Calculated properties

| Crystal | Symmetry | Method | Wavelength of the dip in R(λ) [nm] | dip reflectivity R_dip [%] |
|---|---|---|---|---|
| MoSi2-type Zr2Pd | I4/mmm | r2SCAN meta-GGA | 480 | 57 |
| Ag4SbSe5 | I4/m, #87 | r2SCAN meta-GGA | 610 | 33 |
| Ni2PdS4 (nickel palladium sulfide) | Fd-3m, #227 | r2SCAN meta-GGA | 460 | 41 |
| Ca2Ir2Pt | Immm | r2SCAN meta-GGA | 560 | 44 |
| BaSrAgZn | F-43m | r2SCAN meta-GGA | 520 | 39 |
| La3In2Ga | P-3m1 | r2SCAN meta-GGA | 650 | 58 |
| SrYTe2 | R-3m | r2SCAN+rVV10 | 610 | 9 |
| Mg5InSn4 intermetallic | P4/mmm, #123 | r2SCAN meta-GGA | 520 | 57 |